Simulation summary

According to PBE, Li4AgBr5 in I4/mmm, No. 139 (at a pressure of 1 GPa) has a change in volume of -3.228 %.
According to MACE-MPA-0 (machine-learned potential), Ag2CoSnS4 in Fmm2, No. 42 has a volume of 22.7 Å³/atom.
According to PBEsol, TaNbP2 in Pmm2 has a formation energy of -1.06 eV/atom.
According to PET-OMat-S (machine-learned potential), In2HfGeO7 in Cm, No. 8 has a lowest optical phonon at the zone centre (negative if imaginary) of 77.43 cm⁻¹.
According to optB88-vdW, ReSSe in R3m has a volume of 19.3 Å³/atom.
According to PBE+D3(BJ), MgZn4O5 in R-3m, No. 166 has a mean electron effective mass of 0.20 m_e.
At the PBE level, Nb2TiVSi4 in Pmm2, No. 25 shows a density of states within about 0.2 eV of the Fermi level of 0.489 states/eV per atom.
According to PBE, Sc2V2GeSi in P4mm, No. 99 (uniaxially strained by +1% along [100]) has a lattice constant c of 7.205 Å, a density of 4.788 g/cm³, a mean distance to the nearest neighbour of 2.630 Å, a shortest distance from Ge to its first shell of neighbours of 2.610 Å, a longest distance from Ge to its first shell of neighbours of 2.915 Å and a mean transverse strain of -0.570 %.
At the PET-OMat-S+D3(BJ) (machine-learned potential) level, WMo3S8 in Cmcm, No. 63 shows a bulk modulus of 61 GPa.
According to PBE, ZrCuSi2 in P4/nmm, No. 129 ((001)-plane biaxial strain: -3%, cell clamped out of plane) has a density of states within about 0.2 eV of the Fermi level of 0.361 states/eV per atom.
At the PBEsol level, a 2D form of Sb4Se5S (uniaxially strained in-plane by +1.6%, normal to a shortest lattice vector, remaining dimensions unchanged) shows a mean distance to the nearest neighbour of 2.608 Å, a height between the outermost atoms of 6.755 Å, a shortest distance from Se to its first shell of neighbours of 2.617 Å and a longest distance from Se to its first shell of neighbours of 3.165 Å.
According to PBE+D3(BJ), SnGeSe4 in P-3m1, No. 164 ((0001)-plane biaxial strain: +2%, cell clamped out of plane) has a theoretical band gap of 0.00 eV.
According to PBE+D3(BJ), InGa3Se4 in P3m1, No. 156 has an elastic constant C13 of 11.38 GPa, an elastic constant C33 of 35.16 GPa and an elastic constant C44 of 10.68 GPa.
According to SevenNet-l3i5 (machine-learned potential), Fe4Se3Te in Pmm2 (+1% biaxial strain in the (001) plane) has a volume of 16.4 Å³/atom.
At the PET-OMAD-S (machine-learned potential) level, CdZn4Te5 in I-4m2 (-0.5% uniaxial strain along [001]) shows a volume of 29.1 Å³/atom.
At the PET-MAD-S 1.6 (machine-learned potential) level, In3Cu5O4 in Pm, No. 6 (at a pressure of 4 GPa) shows a volume of 14.1 Å³/atom.